crystal	symmetry	case	theory	remark	result
TiCo<sub>2</sub>Ni	P4/mmm, tetragonal	-	r2SCAN+rVV10	doubtful	density of electronic states g(E) within roughly 0.4 eV on either side of the Fermi level 0.512 states/eV per atom; DOS spin polarization near E<sub>F</sub> -82.75 %; largest single-site spin moment (m<sub>max</sub>) 1.341 Bohr magnetons
V<sub>3</sub>Cr<sub>5</sub>	Im-3m, cubic	neutral vanadium antisite on the Cr site (next to 2 Cr and 6 V), supercell of 32 atoms, under chromium-rich conditions	OFR2	doubtful: it includes the strain energy of another functional's geometry	E<sub>f</sub> 0.2 eV
IrSn<sub>2</sub>Pb<sub>2</sub>	Pnc2, orthorhombic	-	LAK	-	mean atomic volume 27 A^3/atom
CoFe	Pm-3m, cubic	(110) facet, 7.9 Å thick layer	TM	-	electron work function 5.0 eV
NbFeS<sub>5</sub>	P2<sub>1</sub>/m, monoclinic	2D form, 1L	r2SCAN+rVV10	-	cleavage energy E<sub>cl</sub> 0.4 J/m^2
ordered Mg<sub>0.2</sub>Hg<sub>0.4</sub>Zn<sub>0.4</sub>Te	Imm2, orthorhombic	-	HISS	-	theoretical minimum vertical band gap 1.422 eV; harmonic mean of the directional hole effective masses 0.264 mₑ
TiNb2Mo3	Cmm2	(010) surface, 6.8 Å film	DFT-HSE06	-	density of electronic states g(E) within roughly 0.2 eV on either side of the Fermi level 1.032 states/eV per atom
YRhPtSi<sub>2</sub>	Cmme, orthorhombic	Ca-for-Y substitution (Ca<sub>Y</sub>), 1 of 6 replaced	DFT-r2SCAN	-	energy of substitution 0.8 eV
V<sub>12</sub>AlSn<sub>3</sub>	Fm-3, cubic	-	SevenNet-l3i5 (machine-learned potential)	-	K<sub>0</sub> 156 GPa
Ca<sub>3</sub>Ni<sub>4</sub>In<sub>4</sub>	-	(001) slab, ≈8-Å-thick layer with the outermost In substituted by Zn, indices in the ordered crystal's lattice basis	DFT-r2SCAN	-	electron work function 3.9 eV
Pd<sub>3</sub>V<sub>2</sub>S<sub>8</sub>	P-3m1, trigonal	-	rVV10	-	conduction-band effective mass 0.94 mₑ
KBiSe<sub>2</sub>	R3m, rhombohedral	(11-20) facet, 6.3 Å thick layer	DFT-HSE06	-	⟨d<sub>NN</sub>⟩ 2.775 Å; distance between the top and bottom atomic planes of the slab 4.993 Å; minimum atomic pair distance r<sub>min</sub> 2.567 Å
Co<sub>2</sub>NiAl	I-4m2, tetragonal	-	DFT-PBEsol	-	density of electronic states g(E) within roughly 0.2 eV on either side of the Fermi level 0.935 states/eV per atom; mean carrier speed at the Fermi energy 2.210 10⁵ m/s; DOS spin polarization near E<sub>F</sub> -57.51 %; largest single-site spin moment (m<sub>max</sub>) 1.372 Bohr magnetons
MnAu<sub>5</sub>In	P4/mmm, tetragonal	-	PBEsol+DMFT	-	largest long-lived d-shell local moment in the paramagnetic state 3.882 Bohr magnetons; largest equal-time local magnetic moment of any d shell 3.959 Bohr magnetons
Nb<sub>4</sub>CoIr<sub>3</sub>Pb<sub>4</sub>	P-43m, cubic	-	MS2	-	harmonic mean of the directional hole effective masses 0.699 mₑ; excess enthalpy over a mechanical mixture of F-43m NbIrPb and F-43m NbCoPb 7.680 meV/atom
MgLuAlO4	R3m	(11-20) surface, 5.0 Å film	r2SCAN+D3(BJ)	-	ionization energy 5.4 eV